According to r2SCAN, averaged at 300 K, sulvanite Cu₃NbS₄ in P4̄3m, #215 has an average effective mass of holes of 0.98 mₑ. At the r2SCAN+rVV10 level, SbSeBr in C2/m, #12 (spin-restricted) shows a mass per unit volume of 5.36 g cm⁻³ and an E_coh of 2.81 eV/atom. As measured, SbSeBr (Pnma) has a density of 5.57 g/cm³ (298 K, X-ray). According to r2SCAN, harmonic, ThAu2Al2 in I4/mmm (element: Au) has a min. optical phonon freq. at Γ (DFT-r2SCAN, neg. if imag.) of 59 cm^-1, a max. phonon frequency at q = 0 (r2SCAN, without NAC) of 300 cm^-1, a r2SCAN minimum phonon frequency ω_min over cell-doubling modes (< 0 if imaginary) of 48 cm^-1, a most negative vibrational frequency with the r2SCAN meta-GGA (0 if all frequencies are real) of 0 cm^-1, a highest phonon frequency calculated with r2SCAN of 316 cm^-1 and a first moment of the normalized r2SCAN phonon density of states of 157 cm^-1. At the DFT (r2SCAN) level, CaAg₂S₂ in P3̄m1, #164 shows an electronic dielectric constant of 6.45, a lowest zone-centre optical mode frequency of 79 cm^-1, a frequency of the highest optical mode at the Γ point (LO–TO splitting included) of 293 cm^-1 and a mean wavenumber of the polar vibrational modes of 150 cm^-1. At the PBEsol, for the best-conducting or the mean polarisation level, BaMo₂N₄ in P6₃22, #182 (wavelength: 555, thickness: 200) (remark: above a zero of ε1 at 0.28 eV that is too damped to count) shows a first plasmon energy Ep (best-conducting or mean polarisation) of 11.70 eV. According to DFT (r2SCAN), Na₂Ge(BO₃)₂ in R3̄m, #166 has a net magnetization of 0.00 μB per atom. At the DFT (PBEsol) level, Nb₃N₄ in P6̄m2, #187 shows a logarithmic average phonon frequency ω_log of 32.9 meV, a London magnetic penetration depth of the defect-free crystal of 100 nm, a clean-limit coherence length of 26 nm, a relative spread of the superconducting gap Δk across the Fermi surface of 61 % and a λ⟨ω²⟩ of 1106 meV². At the r2SCAN+rVV10 level, cubic PbTiO3 in Pm-3m shows a net magnetization of 0.00 μB per atom. At the hybrid DFT (HSE06) level, Ba₇PbCl₁₆ in Pm, #6 shows a calculated energy gap of 5.60 eV. According to linear response in PBEsol, hexagonal ZrP has an electron-phonon coupling constant of 0.22. According to DFT (r2SCAN), Li2BeH4 in I-4 has a mass per unit volume of 0.69 g cm⁻³, a formation energy with respect to competing phases of 65 meV per atom and an E_coh of 2.62 eV/atom. According to hybrid DFT (HSE06), Li₄(CN₂)F₂ in R3̄m, #166 (remark: without LO-TO splitting) has a top zone-centre optical mode of 2215 cm^-1. According to r2SCAN+rVV10, Hg₂SeS in P4̄m2, #115 has a mass per unit volume of 7.80 g cm⁻³, a formation energy with respect to competing phases of 38 meV per atom, an E_coh of 2.03 eV/atom and a DOS(EF) of 0.01 per eV per atom. At the DFT (r2SCAN) level, CsGeH₃ in Cm, #8 shows a calculated energy gap of 3.11 eV. At the DFT (r2SCAN) level, PtIn₁₀ in P4/mmm, #123 shows a formation energy per atom of -0.12 eV/atom. According to hybrid DFT (HSE06), Ba₃PbS₄ in I4/mmm, #139 has a calculated min. direct gap of 2.61 eV. According to r2SCAN+rVV10, BaBiBr in I4/mmm, #139 has a mass per unit volume of 6.76 g cm⁻³, a formation energy with respect to competing phases of -19 meV per atom, an E_coh of 3.79 eV/atom and a DOS(EF) of 0.09 per eV per atom. At the r2SCAN, static, by perturbation theory level, LiCdBS₃ in Cc, #9 shows a static Kurtz–Perry effective NLO coefficient dKP of 11.61 pm/V and a maximum static SHG coefficient for parallel polarizations of 17.06 pm/V. At the r2SCAN+rVV10 level, Tl4TiS4 in P21/c shows a mass per unit volume of 6.59 g cm⁻³, a formation energy with respect to competing phases of -25 meV per atom and an E_coh of 3.79 eV/atom. According to DFT (r2SCAN), zircon-type ScVO₄ in I4₁/amd, #141 has a coherence fraction κC/(κP + κC) at 300 K from r2SCAN BTE calculations of 19 %, a r2SCAN Boltzmann-transport lattice thermal conductivity anisotropy (highest/lowest direction) at 300 K of 1.06, a lowest principal lattice thermal conductivity at 300 K from the phonon Boltzmann equation with r2SCAN force constants of 3.77 W/m-K, a maximum directional lattice thermal conductivity at 300 K from the Boltzmann transport equation with r2SCAN of 3.99 W/m-K, a r2SCAN-BTE orientationally averaged lattice thermal conductivity at 300 K in the isotopically pure limit of 3.92 W/m-K and a r2SCAN BTE 4ph share of heat-carrying phonon scattering at T = 300 K of 14 %. According to DFT (r2SCAN), Sr2IrH5 in I4mm has a formation energy per atom of -0.70 eV/atom. According to DFT (r2SCAN), YIrP in P2₁3, #198 has an energy width of the hyperbolic regime of 0.00 eV, a C* of 3, a L* colour parameter of 76, an a* of -1, a b* (yellowness/blueness) of -3 and a solar-weighted absorptance of a planar surface of 50 %. At the DFT (r2SCAN) level, Ba₂ZrSe₄ in P4₂/ncm, #138 shows an electronic dielectric constant of 7.43. At the hybrid DFT (HSE06) level, cubic NaTaO₃ shows a calculated min. direct gap of 4.57 eV. As measured, NaTaO3 (perovskite, Pnma) has a band gap of 4.0 eV (approximate). According to DFT (r2SCAN), Li₂PtSi₂ in I4₁/amd, #141 has a formation energy per atom of -0.54 eV/atom. At the an independent-particle absorption spectrum (r2SCAN, shifted to HSE06's gap) level, Rb₂AgAuH₆ in I4/mmm, #139 (remark: by direct transitions alone, 0.08 eV above the indirect gap) shows a photon energy at which the absorption coefficient reaches 1 μm⁻¹ of 2.92 eV. At the G0W0 from r2SCAN (with r2SCAN's spin-orbit coupling added) level, KTlO₂ in R3̄m, #166 shows a smallest direct bandgap in single-shot GW (G₀W₀) with spin–orbit effects of 2.31 eV and a lowest direct bandgap relative to the fundamental bandgap (one-shot GW with spin-orbit interaction) of 0.13 eV. At the DFT (r2SCAN) level, BiW₂O₆ in P4/mmm, #123 shows a Fermi velocity (RMS average) of 5.37 10⁵ m/s. At the DFT (r2SCAN) level, Li₂O₂ in P6̄2m, #189 (temperature: 300) shows a maximum directional lattice thermal conductivity at 300 K from the Boltzmann transport equation with r2SCAN of 10.37 W/m-K, a r2SCAN-BTE orientationally averaged lattice thermal conductivity at 300 K in the isotopically pure limit of 7.98 W/m-K, a r2SCAN BTE 4ph share of heat-carrying phonon scattering at T = 300 K of 12 % and a r2SCAN BTE mean free path Λ50 at 50% thermal conductivity accumulation at 300 K of 7.6 nm. At the r2SCAN+rVV10 level, CoPtCu₂Au₇O₂ in R3m, #160 shows a mean atomic volume of 14.3 Å3/atom. According to r2SCAN+rVV10, Tl4SnTeBr4 in R3m has a mean atomic volume of 35.3 Å3/atom. At the r2SCAN+rVV10 level, delafossite AgRhO₂ in R3̄m, #166 shows a net magnetization of 0.00 μB per atom.